Calculated properties

We ran RPBE on diffusion of the pair of substitutional O and a vacancy on N sites along the (0001) twin boundary in WC-type TaN (remark: not checked against measurements) and found that its migration barrier (along [11-20]) is 3.33 eV, its migration barrier (along [-1100]) is 3.33 eV, its migration barrier in the easiest direction minus the bulk's is -0.19 eV and its migration barrier in the easiest direction minus the bulk's, plus the segregation energy is -1.98 eV.

We ran DFT-PBEsol on diffusion of the interstitial O along the coincidence interface of Si-terminated NiSi2(111) with N-terminated TiN(111) (coincidence-site match of 7:12 surface cells, θ = 10.9°, TiN strain -2.8%, -2.8%) (remark: the same calculation in r2SCAN missed its lab check; an idealized interface; some host atoms leave their sites in the lowest form) and found that its migration barrier (along [-101]) is 1.68 eV, its migration barrier (along [1-21]) is 1.68 eV, its migration barrier in the easiest direction minus the bulk's is 0.94 eV and its migration barrier in the easiest direction minus the bulk's, plus the segregation energy is -0.90 eV.

When vacancy-mediated Ru diffusion in cubic ScAl (Pm-3m, cubic) (starting from Ru_Sc + V_Sc, lowest-energy pair with Ru moved to the Al site) is calculated with DFT (r2SCAN) (remark: not checked against measurements; the whole cell distorts, so it may depend on the cell's size; an upper bound; activation energies built on it missed their lab check), the migration barrier (in all three dimensions) is 1.57 eV and the top of the highest hop in which the guest moves (above the lowest guest-vacancy pair) is 1.39 eV.

When vacancy-mediated W diffusion in hexagonal Pd2Si (P-62m, hexagonal) (Pd-site substitutional–vacancy pair, vacancy also on the Pd site) is calculated with PBEsol on r2SCAN geometries (remark: not checked against measurements; activation energies built on it missed their lab check), the migration barrier (along [001]) is 1.69 eV, the upper bound on the migration barrier (in all three dimensions) is 2.11 eV and the top of the highest hop in which the guest moves (above the lowest guest-vacancy pair) is 1.69 eV.

When In_i migration in cubic ZrC (Fm-3m, cubic) is calculated with PBEsol on r2SCAN geometries (remark: not checked against measurements), the migration barrier (in all three dimensions) is 3.68 eV, the solution energy at the highest saddle (against bulk In) is 11.71 eV, the energy of the true interstitial above the lowest form, where it takes a host atom's site is 2.29 eV and the migration barrier as a true interstitial, never resting on a host atom's site is 1.39 eV.

We ran PBEsol on r2SCAN geometries on Sc migration by the vacancy mechanism in NbAl3 (I4/mmm) (on Al's site, paired with a vacancy of Al) (remark: not checked against measurements; activation energies built on it missed their lab check) and found that its migration barrier (within the (001) plane) is 1.20 eV, its upper bound on the migration barrier (in all three dimensions) is 1.70 eV and its top of the highest hop in which the guest moves (above the lowest guest-vacancy pair) is 0.28 eV.

We ran DFT-PBEsol on diffusion of the Cu self-interstitial along the coincidence interface of Al-terminated θ-CuAl2(001) with N-terminated WC-type TaN(0001) (coincidence-site match of 3:15 surface cells, θ = 15°, TaN strain 0.1%, -3.7%) (remark: the same calculation in r2SCAN missed its lab check; an idealized interface) and found that its migration barrier (along [010]) is 1.19 eV, its migration barrier (along [-100]) is 1.19 eV, its migration barrier in the easiest direction minus the bulk's is 0.51 eV and its migration barrier in the easiest direction minus the bulk's, plus the segregation energy is -0.77 eV.

We ran RPBE on r2SCAN geometries on Ga migration by the vacancy mechanism in MoP (P-6m2) (on P's site, paired with a vacancy of P) (remark: not checked against measurements; activation energies built on it missed their lab check) and found that its migration barrier (within the (001) plane) is 1.81 eV, its upper bound on the migration barrier (in all three dimensions) is 4.31 eV and its top of the highest hop in which the guest moves (above the lowest guest-vacancy pair) is 1.47 eV.